Calculated properties

A substitutional aluminum impurity at the niobium site (AlNb) (7-fold site) in Nb5Te4 in I4/m (10% Al) was studied in r2SCAN+SOC, where its density of states within about 0.4 eV of the Fermi energy equals 0.418 states/eV per atom.